Calculations on rhombohedral dimolybdenum carbide(11-20) in R-3m (7.4 Å film) with DFT (LDA) (remark: doubtful: it includes the strain energy of another functional's geometry) yield an E_surf of 3.78 J m-2.